{"compound": "amorphous SiOCN with 11% H (modelled as Si40O40N18C10H14)", "system": "reaction Si-C + HBr → Si-Br + H-C of one molecule with one Si-C bond, at one 1.84 Å bond picked as typical, with the attacked Si bonded to 1 O and 3 C, and the leaving C to 2 H and 2 Si at angles of 105°, 109° and 114° to the bond", "method": "PBE0-D3(BJ) on r2SCAN+rVV10 geometries", "remark": "the glass is a bond-switching model; the highest of 2 saddles; a higher saddle may lie on the way", "calculated Γ-point band gap of the cell at the transition state [eV]": 2.98}
{"compound": "a-SiOₓ (x = 1.5, Si44O66 model)", "system": "reaction Si-Si + H2 → Si-H + H-Si of one molecule with one Si-Si bond, representative site, Si–Si bond 2.34 Å, attacked Si bound to 2 O and 2 Si, leaving Si bound to 4 Si at 96°, 97° and 104° to the bond", "method": "PBE0-D3(BJ) on r2SCAN+rVV10 geometries", "remark": "the glass is a bond-switching model", "calculated zone-centre energy gap of the cell prior to the molecule's arrival [eV]": 5.01, "calculated zone-centre energy gap of the cell before the neighbouring molecule reacts [eV]": 5.02, "calculated Γ-point band gap of the cell at the transition state [eV]": 4.24, "calculated cell bandgap at the Γ point after the reaction [eV]": 5.03}
{"compound": "phosphosilicate glass (PSG) with P:Si = 1:8 (Si32P4O74 model)", "system": "reaction P=O + H2 → P(H)-OH of one molecule with one P=O bond, at one 1.46 Å bond chosen for a low-energy saddle point, where the P under attack has 4 O neighbours and the O of the double bond has 1 P", "method": "PBE0-D3(BJ) on r2SCAN+rVV10 geometries", "remark": "the glass is a bond-switching model; the highest of 2 saddles", "calculated Γ-point band gap of the cell at the transition state [eV]": 7.11}
{"compound": "amorphous GeSe2", "system": "reaction Ge-Se + HCl → Ge-Cl + H-Se of one molecule with one Ge-Se bond, at one 2.38 Å bond picked as typical, with the attacked Ge bonded to 4 Se, and the leaving Se to 2 Ge at an angle of 80° to the bond", "method": "r2SCAN+rVV10", "remark": "a learned potential made the glass; the highest of 2 saddles", "calculated Γ-point band gap of the cell at the transition state [eV]": 1.16}